According to PET-OMat-S (machine-learned potential), InAlB2P4 in Pmm2 has a VRH shear modulus G of 57.99 GPa, an isotropic Young's modulus in the Voigt–Reuss–Hill (VRH) scheme of 145.7 GPa, a Poisson's ratio (Voigt–Reuss–Hill average) of 0.256, a Vickers hardness (empirical model) of 8.757 GPa, a polycrystalline P-wave velocity of 7.098 km/s and a polycrystalline transverse sound velocity of 4.064 km/s.

According to PET-OMAD-S (machine-learned potential), Be₄CdTe₅ in I-4m2, #119 has a VRH shear modulus G of 30.52 GPa, an isotropic Young's modulus in the Voigt–Reuss–Hill (VRH) scheme of 77.19 GPa, a stiffness matrix element C11 of 99.32 GPa, a stiffness matrix element C12 of 21.99 GPa, a stiffness matrix element C13 of 40.23 GPa and a stiffness matrix element C33 of 88.47 GPa.